[r2SCAN] Ga₈Ir₃Lu₃ (Immm): enthalpy of formation = -0.7 eV/atom
[r²SCAN+rVV10] Ga₈Ge (Fmmm): crystallographic density D_x = 6.51 g cm⁻³, formation energy with respect to competing phases = 123 meV/atom, E_coh = 3.02 eV/atom, N(E_F) = 0.39 per eV per atom
[band alignment (HSE06, as a correction to r²SCAN+rVV10)] CdClO₃V (Pnma), (0 1 0) facet, against: InP (remark: about 0.3 eV less on a face of like energy): ΔE_c relative to InP (HSE06) = -0.27 eV, HSE06 limiting barrier height for carriers from InP = -0.27 eV
[r2SCAN] Ga₄KPt₄ (I422), (3 1 0) facet: E_vac − E_F = 4.0 eV